Simulation summary

1. Sr3In2O5Cl2 (Cmc21): r2SCAN+rVV10 binding energy of a hydrogen-like donor 40.25 meV, orbital radius of a hydrogen-like donor 12.5 Å, static permittivity that screens a point charge 14.5
2. LaInO3 (R3c): r2SCAN binding energy of a hydrogen-like donor 17.8 meV, orbital radius of a hydrogen-like donor 17.7 Å, static permittivity that screens a point charge 22.7
3. Ba2ScSbO6 (Fm-3m): r2SCAN binding energy of a hydrogen-like donor 28.25 meV, orbital radius of a hydrogen-like donor 12.4 Å, static permittivity that screens a point charge 20.2
4. orthorhombic Bi2SiO5 (Cmc21): r2SCAN binding energy of a hydrogen-like donor 12.3 meV, orbital radius of a hydrogen-like donor 18.0 Å, static permittivity that screens a point charge 32.9
5. Sr2SnGeS4 (Cm): r2SCAN binding energy of a hydrogen-like donor 39.8 meV, orbital radius of a hydrogen-like donor 12.1 Å, static permittivity that screens a point charge 15.0
6. Hg3BeS4 (I-42m): r2SCAN binding energy of a hydrogen-like donor 4.3 meV, orbital radius of a hydrogen-like donor 86.0 Å, static permittivity that screens a point charge 19.3
7. La2LuGa4AlO12 (I41/acd): r2SCAN binding energy of a hydrogen-like donor 35.5 meV, orbital radius of a hydrogen-like donor 14.8 Å, static permittivity that screens a point charge 13.6
8. LiSrAs (Pnma): r2SCAN+rVV10 binding energy of a hydrogen-like donor 34.0 meV, orbital radius of a hydrogen-like donor 12.2 Å, static permittivity that screens a point charge 16.9